First-principles data

Task: estimate the HSE result for Ru2B in Pnnm.
Answer: heat of formation -0.04 eV atom⁻¹